DFT results

With RPBE//r2SCAN+rVV10, we obtain for the removal of one surface atom as WO2(g) on O/W(110) with 14.2 O atoms nm⁻² adsorbed on the originally clean surface (surface area of 0.85 nm² per cell) (remark: not checked against measurements; an upper bound) a removal energy (at the easiest site found, with any ligands taken from the surface) of 7.38 eV.

With RPBE//r2SCAN+rVV10, we obtain for the removal of one surface atom as MoBr3(g) on Br/Mo(110) with 14.3 Br atoms nm⁻² adsorbed on the originally clean surface (surface area of 0.84 nm² per cell) (remark: not checked against measurements; a rebuilt layer, which a real surface needn't reach; an upper bound) a removal energy (at the easiest site found, with any ligands taken from the surface) of 0.03 eV.